First-principles data

Within rMS-RPBEl, Cu replacing Au in Ni₂AuIn (P4/mmm) (1 of 8 replaced) (remark: doubtful: the average over energy may be far from the value at the Fermi level itself, and can even change the other way) is found to have a density of states within about 0.4 eV of the Fermi level of 0.603 states/eV per atom.

Ca2Pd3Al4Ge (P-4m2) was studied in PET-OMat-S (machine-learned potential), where its bulk modulus equals 77 GPa.

Within r2SCAN, the (11-20) surface of ZnGeN2 (R3m) (8.0 Å film) is found to have an electron affinity of 4.96 eV.

Al₄Co₄Ni₄Cu₃Ag (Immm) was studied in PBEsol, where its energy of formation equals -0.21 eV per atom.

Within rMS-RPBEl, P replacing Bi in LaNiBi (P6₃/mmc) (1 of 12 replaced) is found to have a density of states within about 0.4 eV of the Fermi level of 0.551 states/eV per atom.

Within PBEsol, YScPd₄Sn₂ (R3̄m) is found to have a lowest optical phonon at the zone centre (negative if imaginary) of 54.86 cm⁻¹.

Within SevenNet-l3i5 (machine-learned potential), GaNbO4 (P2/c) is found to have an energy of formation of -2.24 eV per atom.

Si replacing Cu in stannite-type Cu₂ZnGeS₄ (1 of 10 replaced) was studied in HSE06 (remark: doubtful), where its calculated widest gap near the Fermi level equals 0.795 eV. In experiments on undoped Cu2ZnGeS4 (stannite, I-42m), the band gap is 2.25 eV (300 K, direct).

Ti3Au3Zn3AlGa2 (P-1) was studied in r2SCAN, where its transverse speed of sound in a polycrystal equals 2.519 km/s and its elastic Debye temperature equals 335.1 K.

Within HSE06, S substituting for O (site 1 of 2) in Na5PuO6 (C2/m) (1 in 18) is found to have a calculated widest gap near the Fermi level of 2.551 eV, a calculated gap between filled and empty levels of 2.551 eV, a net spin moment of the cell of 3 μB and a largest spin moment on one atom of 1.424 μB.

Within r2SCAN, Ti₄Mo₃ (Cm) is found to have an energy of formation of -0.09 eV per atom.

A nanosheet of Ge₆SnTe₈ (R3̄) (layer count 1) was studied in LDA, where its electron affinity equals 5.17 eV.

Within HISS, Pb replacing Al (site 6 of 6) in Ga₂Al₆N₇P (P3m1) (1 of 18 replaced) is found to have a density of states within about 0.4 eV of the Fermi level of 0.053 states/eV per atom.

Within HSE12s, HfTiV3Mo2 (C2/m) (remark: doubtful: this method may have relaxed the cell to another structure than the given one) is found to have a density of states within about 0.4 eV of the Fermi level of 0.842 states/eV per atom.

Ca replacing vanadium in A15 V₃Pd (Pm3̄n) (16.7% Ca doping) was studied in r2SCAN, where its density of states within about 0.4 eV of the Fermi level equals 1.093 states/eV per atom, its spin polarisation near the Fermi level equals -2.14 %, its net spin moment of the cell equals 0.731 μB and its largest spin moment on one atom equals 2.162 μB.

La3Pd2Pt2Ga4 (Immm) was studied in HSE06, where its volume equals 21.4 Å³ per atom.

Within PBEsol, YMnGe (P4/nmm) is found to have a lowest optical phonon at the zone centre (negative if imaginary) of 111.9 cm⁻¹.

Within r²SCAN+D3(BJ)-ATM+SOC, P substituting for C (site 1 of 8) in Zr3NbSi4C8 (Pm) (1 in 16) is found to have a density of states within about 0.4 eV of the Fermi level of 0.259 states/eV per atom.

Hf₃Fe₂In₃ (P31m) was studied in TM, where its density of states within about 0.4 eV of the Fermi level equals 0.763 states/eV per atom.

A (112̄0)-oriented surface of RuRhCoAl₃ (P3m1) (6.2 Å thick layer) was studied in r²SCAN+rVV10, where its work function equals 4.83 eV.

Within BEEF-vdW, Ca₂NiCuSn₄ (Amm2) (remark: doubtful: it includes the strain energy of another functional's geometry) is found to have an energy of formation of -0.36 eV per atom.

Within PBEsol, Mg₂ZnCoF₈ (P1̄) is found to have a volume of 11.2 Å³ per atom.

A (112̄0)-oriented surface of Pt₂NiGe₄ (R3̄m) (9.8 Å thick layer) was studied in HSE06, where its calculated band gap equals 0.00 eV.

A neutral Zr vacancy defect in ZrAg₂In (Fm3̄m) (vs. pure elements, 32 atoms/cell) was studied in r2SCAN (remark: doubtful), where its defect formation energy equals 0.36 eV.

Within MACE-MPA-0 (machine-learned potential), Ti2TaW2Mo4 (C2/m) is found to have a lowest optical phonon at the zone centre (negative if imaginary) of 125.0 cm⁻¹.

Within HSE06, Mn substituting for Zn in Ba2ZnO3 (C2/c) (1 in 4) (remark: doubtful: differences from other cells or methods may come from unequal k-meshes, smearings or other settings) is found to have a largest spin moment on one atom of 4.104 μB.

Within r²SCAN+rVV10, Te replacing P in AsP (R3̄m) (1 of 26 replaced) is found to have a substitution energy of 1.40 eV.

S substituting for Sb (next to 2 Ga and 2 In) in InGa4P2Sb3 (Cm) (1 in 9) was studied in SevenNet-l3i5 (machine-learned potential), where its substitution energy equals -0.84 eV.

Within r2SCAN, a (100)-oriented surface of Pt₃Pd₇ (C2/m) (13.7 Å thick layer) is found to have a density of states within about 0.2 eV of the Fermi level of 1.862 states/eV per atom.

Y8CTe3S3 (R-3m) was studied in HSE12s, where its density of states within about 0.4 eV of the Fermi level equals 0.387 states/eV per atom.

Within HSE06, a neutral K-on-Ca antisite in K₂CaSnO₄ (P2/m) (32-atom simulation cell) is found to have a calculated widest gap near the Fermi level of 3.115 eV, a calculated gap between filled and empty levels of 0.211 eV, a net spin moment of the cell of 1 μB and a largest spin moment on one atom of 0.214 μB.

Si replacing Sb in NaMgSb (P4/nmm) (1 of 16 replaced) was studied in r2SCAN, where its calculated widest gap near the Fermi level equals 1.370 eV and its calculated gap between filled and empty levels equals 0.000 eV.